Simulation summary

According to HSE06 hybrid DFT, As2BrCuFInO4 in P-1 has a calculated band gap of 3.14 eV.

At the HSE06 hybrid DFT level, CsMg4B3N6 in P-1 shows a calculated direct band gap of 3.92 eV.

At the r2SCAN meta-GGA level, Cu2Mo4O13 in P-1 shows a shear modulus of elasticity of 23 GPa and a Young's modulus of 61 GPa.

At the r2SCAN meta-GGA level, a (110) slab of NbIn4 intermetallic in Im-3m shows a surface energy per unit area of 0.75 J/m².

According to DFT-LDA, Ta6Pd16Al7 intermetallic in Fm-3m has a crystal density of 11.61 g/cc, a formation energy ΔEcp relative to the most competing phases of 142 meV per atom and a total DOS at the Fermi energy of 0.68 per eV per atom.

At the r2SCAN meta-GGA level, the platinum antimonide Pt6Sb in P63/m shows a crystal density of 19.10 g/cc, a formation energy ΔEcp relative to the most competing phases of 87 meV per atom, a cohesive energy of 5.30 eV per atom and a total DOS at the Fermi energy of 0.90 per eV per atom.

At the HSE06 hybrid DFT level, BaMgO10Si4 in P4/ncc shows a calculated direct band gap of 6.21 eV.

At the r2SCAN+rVV10 level, a (0001) slab of sodium thallium indium selenide NaTl4In5Se10 in R-3m (remark: may be polar) shows a surface energy per unit area of 0.70 J/m².

According to r2SCAN meta-GGA, CsN40Si20Ti2W8 in Pm has a shear modulus of elasticity of 44 GPa and a Young's modulus of 110 GPa.

According to r2SCAN meta-GGA, the potassium copper sulfide KCu4S3 in P4/mmm has a magnetization M of 0.00 μB per atom.

According to r2SCAN meta-GGA, LiPt3Cu intermetallic in P3m1 has a formation enthalpy of -0.32 eV per atom.

At the r2SCAN meta-GGA level, CsFO3W in P-6 shows an average volume per atom of 17.8 Å3/atom.

According to r2SCAN+rVV10, Ir2SSnTe2 in P21 has an average volume per atom of 20.5 Å3/atom.

At the r2SCAN meta-GGA level, a (201) slab of Zr5Pt2In4 intermetallic in Pbam shows a work function φ of 3.52 eV.

At the r2SCAN meta-GGA level, a (100) slab of lanthanum chromium boride LaCrB4 in Pbam shows a work function φ of 3.72 eV.

At the r2SCAN meta-GGA level, C5N10RbY3 in C2/c shows a magnetization M of 0.00 μB per atom.